DFT results

tetragonal As1 Cr1 O6 V1 (P42nm) was studied in r²SCAN+U and HSE06, where its largest longitudinal e equals 0.41 C/m², its largest longitudinal d equals 1.4 pC/N, its largest shear d equals 3.3 pC/N, its size of hydrostatic d equals 0.2 pC/N, its largest longitudinal g equals 9.6 mV m/N and its largest thickness coupling k2 equals 0.2 %. Within DFT-r2SCAN, triclinic Ag1 Ga1 S5 Zn3 (P1) is found to have a largest longitudinal e of 0.19 C/m², a largest longitudinal d of 2.4 pC/N, a largest shear d of 4.7 pC/N, a size of hydrostatic d of 0.7 pC/N, a largest longitudinal g of 30.8 mV m/N and a largest thickness coupling k2 of 0.3 %. CaLaFeCrO6 (Pc) was studied in r²SCAN+U and HSE06, where its largest longitudinal e equals 0.71 C/m², its largest longitudinal d equals 3.4 pC/N, its largest shear d equals 5.8 pC/N, its size of hydrostatic d equals 0.9 pC/N, its largest longitudinal g equals 8.0 mV m/N and its largest thickness coupling k2 equals 0.4 %. orthorhombic Ag1 Ho1 Se2 (P212121) was studied in DFT-r2SCAN, where its largest longitudinal e equals 0.05 C/m², its largest longitudinal d equals 1.1 pC/N, its largest shear d equals 5.2 pC/N, its size of hydrostatic d equals 0.0 pC/N, its largest longitudinal g equals 7.4 mV m/N and its largest thickness coupling k2 equals 0.0 %. tetragonal Cr1 O6 Sb1 Sn1 (P42nm) was studied in r²SCAN+U and HSE06, where its largest longitudinal e equals 0.04 C/m², its largest longitudinal d equals 0.2 pC/N, its largest shear d equals 0.3 pC/N, its size of hydrostatic d equals 0.1 pC/N, its largest longitudinal g equals 2.1 mV m/N and its largest thickness coupling k2 equals 0.0 %. Within DFT-r2SCAN, hexagonal Ag1 La3 S7 Si1 (P63) is found to have a largest longitudinal e of 0.39 C/m², a largest longitudinal d of 7.2 pC/N, a largest shear d of 10.7 pC/N, a size of hydrostatic d of 2.3 pC/N, a largest longitudinal g of 49.7 mV m/N and a largest thickness coupling k2 of 1.0 %. LaVN3 (P1) was studied in DFT-r2SCAN, where its largest longitudinal e equals 3.04 C/m², its largest longitudinal d equals 26.5 pC/N, its largest shear d equals 35.6 pC/N, its size of hydrostatic d equals 20.5 pC/N, its largest longitudinal g equals 96.5 mV m/N and its largest thickness coupling k2 equals 21.1 %. hexagonal Be1 Li1 Sb1 (P63mc) was studied in DFT-r2SCAN, where its largest longitudinal e equals 0.77 C/m², its largest longitudinal d equals 6.7 pC/N, its largest shear d equals 7.1 pC/N, its size of hydrostatic d equals 1.6 pC/N, its largest longitudinal g equals 40.8 mV m/N and its largest thickness coupling k2 equals 2.8 %. cubic As4 Se8 Si1 (F-43m) was studied in r²SCAN+rVV10 and r²SCAN, where its largest longitudinal e equals 0.33 C/m², its largest longitudinal d equals 15.1 pC/N, its largest shear d equals 26.1 pC/N, its size of hydrostatic d equals 0.0 pC/N, its largest longitudinal g equals 60.3 mV m/N and its largest thickness coupling k2 equals 0.8 %. Within DFT-r2SCAN, Cu2InAlSe2S2 (C2) is found to have a largest longitudinal e of 0.19 C/m², a largest longitudinal d of 2.4 pC/N, a largest shear d of 4.8 pC/N, a size of hydrostatic d of 0.0 pC/N, a largest longitudinal g of 26.2 mV m/N and a largest thickness coupling k2 of 0.3 %. Within DFT-r2SCAN, beta-NaFeO2-type LiInS2 is found to have a largest longitudinal e of 0.37 C/m², a largest longitudinal d of 7.8 pC/N, a largest shear d of 11.9 pC/N, a size of hydrostatic d of 0.4 pC/N, a largest longitudinal g of 105 mV m/N and a largest thickness coupling k2 of 2.6 %. trigonal Ni1 O6 Sr1 Te1 (P312) was studied in r²SCAN+U, where its largest longitudinal e equals 0.36 C/m², its largest longitudinal d equals 3.1 pC/N, its largest shear d equals 7.0 pC/N, its size of hydrostatic d equals 0.0 pC/N, its largest longitudinal g equals 30.5 mV m/N and its largest thickness coupling k2 equals 0.5 %.